{"formula": "Bi1 F2 Pb2 Sb1 Zn2", "sg": "P4mm, tetragonal", "xc": "HSE12s", "theoretical band gap Eg [eV]": 0.00}